When the H_i-B_Si complex in β-trisilicon tetranitride (net spin 1 μB at charge -1 and 0 μB at charge -2, in a metastable form at charge -2) is calculated with DD-r2SCAN (remark: one charge is never the lowest (negative U); it has rearranged away from the named sites; the pair isn't bound at some charges; one vibration describes it poorly; such barriers missed their lab check, and real ones can be far lower), the classical e⁻ capture barrier (CCD curve crossing, q_initial = -1) is 1.16 eV, the electron capture barrier from Marcus theory (initial charge state -1) is 0.13 eV and the Marcus-theory energy barrier to hole capture, initial charge -2 is 0.45 eV.